When Cs2ZrBr5I in I4mm is calculated with DFT (LDA), the calculated E_g is 2.26 eV. We ran M06 on Mg2ZnO3 in P-6m2 (-1% biaxial strain in the (0001) plane) and found that its calculated E_g is 4.53 eV. When Ti2SiC in P4/mmm is calculated with DFT (LDA), the calculated E_g is 0.00 eV. When GeSSe in P3m1 is calculated with HSE06+D3(BJ) (remark: doubtful), the calculated E_g is 0.34 eV.